three-coordinated Si bonded to one Ge, one O and one Si near the interface of HfO2/SiO2 on Si0.5Ge0.5(001) biaxially strained to Si, 0.4 Å into the Si0.5Ge0.5 from interface 4, the lower (001) face of Si0.5Ge0.5 against SiO2, total charge 0, reaction: Si• + H2 → Si-H + H
functional: r2SCAN+rVV10
remark: one path at one site in one model; the same calculation in HSE06 missed its lab check
ΔE of reaction, isolated reactants to isolated products: 1.00 eV

Si DB backed by three Si atoms near the Si(001)/Si2N2O interface, 1.0 Å into the Si from interface 2, total charge 0, reaction: Si• + H2 → Si-H + H
functional: RPBE
remark: one path at one site in one model; an end point may not be fully relaxed; the same calculation in HSE06 missed its lab check
ΔE of reaction, isolated reactants to isolated products: 1.51 eV

undercoordinated As with two Ga neighbours and one As neighbour near the Al2O3/GaAs(001) interface with an As-terminated GaAs, 1.2 Å into the GaAs from interface 1, the upper As-terminated (001) face of GaAs against Al2O3, total charge 0, reaction: As• + HF → As-F + H
functional: HISS
remark: one path at one site in one model; the dangling bond's spin starts on another atom; an end point may not be fully relaxed; not checked against measurements
ΔE of reaction, isolated reactants to isolated products: 1.23 eV

Si(001) surface covered with Si4O5N2, Si dangling bond (backed by three Si, a centre of the Pb family) near the interface, 0.9 Å into the Si from interface 1, total charge 0, reaction: Si• + HF → Si-F + H
functional: r2SCAN+rVV10
remark: one path at one site in one model; not checked against measurements
ΔE of reaction, isolated reactants to isolated products: 0.64 eV

near-interface trivalent germanium (two Ge back bonds, one O back bond), Al2O3 on Ge(001), 0.3 Å into the Ge from interface 2, the lower (001) face of Ge against Al2O3, total charge 0, reaction: Ge• + H2 → Ge-H + H
functional: r2SCAN+rVV10
remark: one path at one site in one model; an end point may not be fully relaxed; not checked against measurements
ΔE of reaction, isolated reactants to isolated products: 1.72 eV

As_2O≡Ga• near Al2O3 on cation-terminated In0.5Ga0.5As(001), 0.5 Å into the In0.5Ga0.5As from interface 2, the lower cation-terminated (001) face of In0.5Ga0.5As against Al2O3, total charge 0, reaction: Ga• + HCl → Ga-Cl + H
functional: HSE06
remark: one path at one site in one model; the dangling bond's spin starts on another atom; not checked against measurements
ΔE of reaction, isolated reactants to isolated products: 0.70 eV

Si DB backed by three Si atoms near the Si(001)/HfO2 interface, 0.6 Å into the Si from interface 1, the upper (001) face of Si against HfO2, total charge 0, reaction: Si• + HCl → Si-Cl + H
functional: LC-ωPBE
remark: one path at one site in one model; the bonds that change differ from those named; not checked against measurements
ΔE of reaction, isolated reactants to isolated products: 1.38 eV

Al(N)3 dangling-bond defect near the interfaces of Si3N4 with the polar faces of Al0.25Ga0.75N, 0.7 Å into the Al0.25Ga0.75N from interface 1, the metal face, (0001), of Al0.25Ga0.75N against Si3N4, total charge 0, reaction: Al• + H2 → Al-H + H
functional: HISS
remark: one path at one site in one model; not checked against measurements
ΔE of reaction, isolated reactants to isolated products: 0.79 eV

a Ge dangling bond (backed by two Si and one Ge) near the interface of SiO2 on relaxed Si0.25Ge0.75(001), 0.9 Å into the Si0.25Ge0.75 from interface 1, total charge 0, reaction: Ge• + HF → Ge-F + H
functional: RPBE
remark: one path at one site in one model; an end point may not be fully relaxed; not checked against measurements
ΔE of reaction, isolated reactants to isolated products: 1.27 eV

a Si dangling bond (backed by three Si) near the interface of Al2O3 on Si(001), 0.9 Å into the Si from interface 1, the upper (001) face of Si against Al2O3, total charge 0, reaction: Si• + HF → Si-F + H
functional: HISS
remark: one path at one site in one model; not checked against measurements
ΔE of reaction, isolated reactants to isolated products: 0.54 eV

near-interface Ga dangling bond with three N back-bonds at Si3N4 on both polar faces of GaN, 0.6 Å into the GaN from interface 1, the Ga face, (0001), of GaN against Si3N4, total charge 0, reaction: Ga• + H2 → Ga-H + H
functional: LC-ωPBE
remark: one path at one site in one model; an end point may not be fully relaxed; not checked against measurements
ΔE of reaction, isolated reactants to isolated products: 0.89 eV

Si_2O≡Si dangling bond near the interface in Si(001)/SiO2/HfO2, 0.6 Å into the Si from interface 1, the upper (001) face of Si against SiO2, total charge 0, reaction: Si• + H2 → Si-H + H
functional: HSE06
remark: one path at one site in one model; this method missed its lab check
ΔE of reaction, isolated reactants to isolated products: 1.01 eV